First-principles data

DFT (PBEsol) run on Cd2Zn2S3Se [Cmm2] finished: atomic volume = 23 A^3/atom